Computed values

Within HSE06, Hf2PtNiGe2 (R3m) is found to have a lowest optical phonon at the zone centre (negative if imaginary) of 89.03 cm⁻¹.

Fe$_{4}$BiAs (Imma, orthorhombic) was studied in vdW-DF2, where its density of states within about 0.4 eV of the Fermi level equals 0.768 states/eV per atom, its spin polarisation near the Fermi level equals -23.63 % and its largest spin moment on one atom equals 2.605 μB.

Within r²SCAN, Li$_{2}$BeSnSe$_{4}$ (I$\bar{4}$, tetragonal) (remark: without LO-TO splitting) is found to have a highest zone-center phonon of 464 cm-1.

NiCuC4N4 (Cmcm) was studied in BEEF-vdW (remark: doubtful: it relaxed to a cell whose proportions differ from the given one's by over 8%), where its electron effective mass equals 1.55 m_e.